Computed values

crystal	symmetry	case	functional	remark	result
Hf3Ti2Pt3	P63/mcm	neutral vacancy on the Pt sublattice, pure-element reservoirs, 32-atom supercell	OFR2	doubtful: it includes the strain energy of another functional's geometry	formation energy 4.64 eV
Zr4NiCu	I422	neutral Zr on the Ni site, 24-atom supercell	HSE06	-	DOS within ~0.4 eV of EF 0.927 states/eV per atom
Heusler FeCo2Ge	Fm-3m	Au substituting for Ge, 1 in 8	vdW-DF2	-	DOS within ~0.4 eV of EF 1.001 states/eV per atom; near-EF spin polarization -56.71 %; net spin magnetization integrated over the cell 43.64 Bohr magnetons; maximum site-projected spin moment 2.852 Bohr magnetons
MgZnAl4O8	Amm2	-	PBEsol+D3(BJ)	-	computed energy gap 4.03 eV
PdSn	Pnma	-	PBEsol	-	DOS within ~0.2 eV of EF 0.238 states/eV per atom
In5PAsSb3(010)	Imm2	6.7 Å slab	PBEsol	-	IP 4.59 eV
AgZn4(110)	I4/m	8.7 Å slab	HSE06	doubtful: it includes the strain energy of another functional's geometry	surface energy 0.96 J m⁻²
Zr2Co2Al(010)	Immm	13.0 Å slab	HSE06	-	computed energy gap 0.00 eV